Calculated properties

With DD-r2SCAN, we obtain for Si substituting for Hf next to a Cu interstitial defect (Si_Hf–Cuᵢ) in monoclinic hafnium oxide (in its lowest form at each charge) (remark: not checked against measurements) an E(+2/+1) - E_VBM of 3.18 eV, a pressure coefficient of the (+2/+1) transition level relative to the valence band maximum of -4 meV/GPa and a ∂(E_CBM − ε(+2/+1))/∂P of 12 meV/GPa.